Calculated properties

Q: What does r²SCAN + SOC give for ordered Mg₀.₇₅Hg₀.₂₅Br₂ [R3̄m, rhombohedral]?
A: The magnitude of the valence-band spin splitting is 0.00 meV, the spin-splitting coefficient αVB is 0.00 eV Å, the conduction-band spin splitting Δc is 0.00 meV and the spin-splitting coefficient αCB is 0.00 eV Å.

When Fe3Al (Fm-3m) is measured, the saturation magnetisation is 1.4 T.
Q: What does r²SCAN + SOC give for D03 triiron aluminide?
A: The spin magnetization is 1.77 T.

Q: What does DFT-r2SCAN give for Cs₂ZnH₄ [Pnma, orthorhombic]?
A: The formation energy is -0.3 eV atom⁻¹.

Q: What does DFT-r2SCAN give for TaW3 [Immm]?
A: The stiffness matrix element C11 is 499 GPa, the stiffness matrix element C12 is 186 GPa, the stiffness matrix element C13 is 185 GPa, the stiffness matrix element C22 is 462 GPa, the stiffness matrix element C23 is 225 GPa and the stiffness matrix element C33 is 458 GPa.

Q: What does DFT-r2SCAN give for Ca6RhPd5 [Cmmm]?
A: The Re(ε) at 633 nm is -11 and the imaginary permittivity ε″ at 633 nm is 8.4.

Q: What does DFT-r2SCAN give for Fr₂RbAsCl₆ [Fm3̄m, cubic]?
A: The r2SCAN gap without SOC is 3.68 eV.

Task: estimate the DFT-r2SCAN result for Ir4PtAl5 [P4/mmm].
Answer: C_abs/V of a small sphere in water (400–700 nm) 20 μm²/μm³ and C_abs/V of a small sphere in water (700–1350 nm) 5.8 μm²/μm³

Task: estimate the DFT-r2SCAN result for KVTeO₆ [P3̄1c, trigonal].
Answer: O quadrupolar coupling constant CQ (absolute value) 4.99 MHz and highest O NQR frequency 1.47 MHz

Q: What does r²SCAN+U give for Cs₂PuO₂Cl₄ (dicesium plutonyl tetrachloride) [C2/m, monoclinic]?
A: The formation energy is -2.3 eV atom⁻¹.

Task: estimate the DFT-r2SCAN result for AgAuSn₄ [I4̄m2, tetragonal].
Answer: average atomic basin volume of silver from Bader analysis 21.6 Å³, average atomic basin volume of gold from Bader analysis 25.4 Å³ and average atomic basin volume of tin from Bader analysis 24.6 Å³

Q: What does r²SCAN+U give for InPuVCl₆ [P3̄1c, trigonal]?
A: The largest sphere-integrated spin magnetisation is 4.72 μ_B.

Q: What does DFT-r2SCAN give for Li4RhH5 [I4/mmm]?
A: The bulk elastic modulus is 50 GPa.

Q: What does DFT-r2SCAN give for beta-NaCaAlF₆?
A: The bulk elastic modulus is 65 GPa.

Q: What does DFT-r2SCAN give for Ni₃Pd₅ [P4/mmm, tetragonal]?
A: The reflectivity at 450 nm is 64 %, the reflectivity at 550 nm is 69 %, the reflectivity at 633 nm is 72 % and the reflectivity at 650 nm is 72 %.

Task: estimate the DFT-r2SCAN result for IrGe₁₃Si₁₇P [Pm, monoclinic].
Answer: number of electrons in occupied 3p states per Si atom 2.7, centre of gravity of the occupied Si 3p states with respect to the Fermi energy -4.07 eV, number of electrons in occupied 3p states per P atom 3.5 and centre of gravity of the occupied P 3p states with respect to the Fermi energy -4.64 eV

Q: What does DFT-r2SCAN give for HfTi₂Rh [P4/mmm, tetragonal]?
A: The calculated Eg is 0.0 eV.